First-principles data

densified amorphous SiO2 network, reaction Si-O + HF → Si-F + H-O of one molecule with one Si-O bond, at one 1.65 Å bond picked for a low transition state, with the attacked Si bonded to 4 O, and the leaving O to 2 Si at an angle of 123° to the bond, in the product
functional: r2SCAN+rVV10
remark: the glass is a bond-switching model
distance of the departing oxygen atom from the attacked silicon atom: 2.63 Å
separation between the Si under attack and the incoming molecule's F: 1.59 Å
separation between the incoming molecule's F and the transferred H: 2.56 Å
O···H distance (leaving atom to transferred atom): 0.97 Å

porous organosilicate glass (SiCOH) with two methyl groups to three Si (modelled as Si27C18O45H54), reaction Si-O + H2O → Si-OH + H-O of one molecule with one Si-O bond, at one 1.63 Å bond picked for a low product, with the attacked Si bonded to 3 O and 1 C, and the leaving O to 2 Si at an angle of 160° to the bond, with the molecule beside it, before it reacts
functional: r2SCAN+rVV10
remark: the glass is a bond-switching model
distance of the departing oxygen atom from the attacked silicon atom: 1.63 Å
separation between the Si under attack and the incoming molecule's O: 3.48 Å
separation between the incoming molecule's O and the transferred H: 0.97 Å
O···H distance (leaving atom to transferred atom): 3.10 Å

organosilicate glass (SiCOH) with CH2 as a quarter of its bridges (modelled as Si32C16O48H32), reaction Si-O + HBr → Si-Br + H-O of one molecule with one Si-O bond, at one 1.63 Å bond picked for a low transition state, with the attacked Si bonded to 3 O and 1 C, and the leaving O to 2 Si at an angle of 130° to the bond, with the molecule beside it, before it reacts
functional: r2SCAN+rVV10
remark: the glass is a bond-switching model
distance of the departing oxygen atom from the attacked silicon atom: 1.65 Å
separation between the Si under attack and the incoming molecule's Br: 4.09 Å
separation between the incoming molecule's Br and the transferred H: 1.44 Å
O···H distance (leaving atom to transferred atom): 2.07 Å

borophosphosilicate glass (BPSG) with 3 B and 2 P atoms per 14 Si atoms (Si28B6P4O75 cell), reaction Si-O + HF → Si-F + H-O of one molecule with one Si-O bond, at one 1.61 Å bond picked for a low product, with the attacked Si bonded to 4 O, and the leaving O to 1 B and 1 Si at an angle of 130° to the bond, with the molecule beside it, before it reacts
functional: r2SCAN+rVV10
remark: the glass is a bond-switching model
distance of the departing oxygen atom from the attacked silicon atom: 1.63 Å
separation between the Si under attack and the incoming molecule's F: 3.43 Å
separation between the incoming molecule's F and the transferred H: 0.95 Å
O···H distance (leaving atom to transferred atom): 1.67 Å

amorphous Si36F8O68 representing fluorosilicate glass (SiOF) with 7 at.% F, reaction Si-O + H2 → Si-H + H-O of one molecule with one Si-O bond, at one 1.62 Å bond picked for a low transition state, with the attacked Si bonded to 1 F and 3 O, and the leaving O to 2 Si at an angle of 135° to the bond, in the product
functional: r2SCAN+rVV10
remark: the glass is a bond-switching model
distance of the departing oxygen atom from the attacked silicon atom: 2.74 Å
distance between the attacked Si and the attacking H of the molecule: 1.46 Å
distance between the attacking H of the molecule and the transferred H: 3.23 Å
O···H distance (leaving atom to transferred atom): 0.97 Å

methylated silica glass (SiCOH) with equal numbers of methyl groups and Si atoms (simulation cell Si22C22O33H66), reaction Si-O + HCl → Si-Cl + H-O of one molecule with one Si-O bond, at one 1.63 Å bond picked as typical, with the attacked Si bonded to 3 O and 1 C, and the leaving O to 2 Si at an angle of 145° to the bond, at the transition state
functional: r2SCAN+rVV10
remark: the glass is a bond-switching model
distance of the departing oxygen atom from the attacked silicon atom: 2.02 Å
separation between the Si under attack and the incoming molecule's Cl: 2.41 Å
separation between the incoming molecule's Cl and the transferred H: 1.93 Å
O···H distance (leaving atom to transferred atom): 1.00 Å

a-SiO2 (1 OH per 6 Si, Si36O75H6 supercell), reaction Si-O + H2 → Si-H + H-O of one molecule with one Si-O bond, at one 1.63 Å bond picked for a low product, with the attacked Si bonded to 4 O, and the leaving O to 2 Si at an angle of 125° to the bond, in the product
functional: r2SCAN+rVV10
remark: the glass is a bond-switching model
distance of the departing oxygen atom from the attacked silicon atom: 4.37 Å
distance between the attacked Si and the attacking H of the molecule: 1.46 Å
distance between the attacking H of the molecule and the transferred H: 3.46 Å
O···H distance (leaving atom to transferred atom): 0.97 Å